When Ga6P5Sb [Cm] is calculated with r2SCAN, the formation energy is -0.3 eV per atom. When In₃RhIr₂TiZr₂ [Amm2, #38] is calculated with HSE06, the formation energy is -0.8 eV per atom.